| Crystal | Symmetry | Functional | Result |
|---|---|---|---|
| triclinic Cu2WMoO8 | No. 2 | r²SCAN | bulk modulus 111 GPa |
| cubic silver bismuth sulphide | No. 227 | a fit to the RPA's screening (on r2SCAN's bands) | inverse range of the screening 1.28 Å⁻¹ |
| monoclinic Zr36Ni11BiN12 | No. 6 | r²SCAN | formation energy -0.93 eV per atom |
| rhombohedral DyAl3C3 | No. 160 | the study of doping limits (r2SCAN+rVV10, against HSE06's band edges) | n-type doping limit below the conduction-band bottom -1.21 eV; p-type doping limit above the valence-band top 0.35 eV |